1. tetradymite (Te2Bi2S) (#166): r²SCAN+D3(BJ) heat of formation -0.4 eV per atom
2. SnPd2Ba (#166): r2SCAN heat of formation -0.7 eV per atom
3. VTa2B4 (#71): HSE06 heat of formation -0.8 eV per atom
4. TlK2RbI4 (#10): r2SCAN heat of formation -1.6 eV per atom
5. ZnCd4Te5 (#119): PBEsol heat of formation -0.4 eV per atom
6. Zn3LaSi (#99): HSE06 (remark: doubtful: it includes the strain energy of another functional's geometry) heat of formation -0.4 eV per atom
7. ZrPbS3Se (Cmc21): PET-OMat-S+D3(BJ) (machine-learned potential) heat of formation -0.9 eV per atom
8. Na2PH (I4mm): LDA heat of formation -0.4 eV per atom
9. CdYCsBr6 (#149): LDA heat of formation -1.9 eV per atom
10. Ga5Ba (#191): PBEsol heat of formation -0.3 eV per atom
11. GaTlCl2F4 (#12): LDA (remark: doubtful: it includes the strain energy of another functional's geometry) heat of formation -1.9 eV per atom
12. SnPb5S6 (#12): PET-MAD-S 1.6 (machine-learned potential) heat of formation -0.7 eV per atom